Crystal & System & Theory & Remark & Log10 of the uptake rate on TiN(100) over that on Si3N4 (150 °C) & Log10 of the uptake rate on TiN(100) over that on Si3N4 (250 °C) \\
\hline
bare TiN(100) versus amorphous Si3N4 with 4.3 NH2 and 4.3 NH per nm² & initial uptake of RuO4 after the inhibitor pyrrole (100 Pa; a full layer wherever it stays), precursor at 10 Pa & transition-state theory on optB88-vdW//r2SCAN+rVV10 (no better than guessing on published processes) & r2SCAN+rVV10 missed its lab check on sticking probabilities; first steps on ideal surfaces, not a film's selectivity; one patch of a glass that a learned potential made; the slab has a lower form; this approach missed its lab check on selectivity; uptake on Si3N4 is rough; uptake on TiN(100) may be too high & 7.9 & 7.3 \\